When a NdCd (111)/GaF3 (01-12) Schottky contact is calculated with r2SCAN+rVV10 with HSE06 band edges (remark: this method failed a lab check: a barrier's change between two metals on one substrate; 4f levels left out), the electron barrier is 0.117 eV and the hole barrier is 7.64 eV. Measurements on W2C (hexagonal) find a cohesive energy of 8.44 eV per atom (atomization energy from thermochemical data at 298 K). Measurements on W2C (phase not stated) find a density of 17.15 g/cm³ (given as specific gravity). When orthorhombic tungsten semicarbide is calculated with DFT (r2SCAN), the density is 16.89 g/cm³, the energy above competing phases is 110 meV/atom, the cohesive energy is 7.86 eV/atom and the states at Fermi level is 0.45 per eV per atom. We ran r2SCAN+rVV10 on MoSi2 (001) on a MgO (100) substrate and found that its shortest distance across is 1.73 Å and its interface dipole is 1.58 eV. We ran r2SCAN+rVV10 with HSE06 band edges on P3121 AlPO4(10-10) on R-3c IrF3(01-12), fit 2 and found that its valence offset (film less substrate) is -3.45 eV and its conduction offset (film less substrate) is 1.16 eV. We ran r2SCAN+rVV10 on Fm-3m SrF2(110) on Pnma SrHfO3(001) and found that its work of separation is 0.969 J/m², its shortest distance across is 2.24 Å and its interface dipole is -3.28 eV. We ran r2SCAN+rVV10 with HSE06 band edges on 4H SiC (11-20) grown on Zn2PN3 (100) and found that its valence offset (film less substrate) is 1.51 eV and its conduction offset (film less substrate) is 0.437 eV. We ran DFT (r2SCAN) on the IrOsEr2 (2 1 0) surface in P4/mmm and found that its work function is 3.27 eV. When FeNi3 (110) on a MgO (100) substrate is calculated with r2SCAN+rVV10 (remark: this method failed a lab check: work of separation), the work of separation is 1.02 J/m².